Simulation summary

Sn3H12GaN (space group R3m) by PET-MAD-S 1.6+D3(BJ) (machine-learned potential) → E_form 0.24 eV atom⁻¹
V2Pd5Pt (space group I4/mmm, no. 139) by SCAN (remark: doubtful: it includes the strain energy of another functional's geometry) → E_form -0.36 eV atom⁻¹
TlPS2TeSe (space group P1, no. 1) by DFT-PBEsol → E_form -0.10 eV atom⁻¹
La5YO9 (space group P31m) by SevenNet-0 (machine-learned potential) → E_form -3.47 eV atom⁻¹
TiRu7 (space group Fm-3m, no. 225) by DFT-PBEsol → E_form -0.06 eV atom⁻¹
BaIn2Ga2 (space group I4/mmm) by DFT (r2SCAN) → E_form -0.51 eV atom⁻¹
Li5Pt (space group P-62m, no. 189) by DFT-PBEsol → E_form -0.24 eV atom⁻¹
Hg2SnSiSb4 (space group I-4) by DFT (r2SCAN) → E_form 0.06 eV atom⁻¹
TlIn3H4S4 (space group P1, no. 1) by r2SCAN+D3(BJ) → E_form -0.41 eV atom⁻¹
CaGeP2 (space group I-42d, no. 122) by hybrid DFT (HSE06) → E_form -0.58 eV atom⁻¹
Sn2SeTe (space group Pmmn, no. 59) by DFT (r2SCAN) → E_form -0.32 eV atom⁻¹
MoPd4 (space group I4/m, no. 87) by hybrid DFT (HSE06) → E_form -0.12 eV atom⁻¹